Simulation summary

Q: What does HSE06 give for the sulfur-fluorine pair (S_O–Fᵢ) in monoclinic hafnium(IV) oxide [P2₁/c, #14] (remark: S_O–F_i(+6) can rearrange into a lower defect; S_O–F_i(+6) may not be converged; S_O–F_i can rearrange into a lower defect; S_O(+8) may not be converged; F_i(+1) can rearrange into a lower defect; F_i can rearrange into a lower defect)?
A: The binding energy Eb (positive if bound) for Fermi level at the host's own trapped hole's level is 0.93 eV.